DFT results

Formula; Space group; Theory; Calculated bandgap [eV]
hexagonal Ca₂Cu₉Au; P-6m2; DFT (r2SCAN); 0.0
monoclinic CsHgAlSe₃; C2/c; hybrid DFT (HSE06); 2.9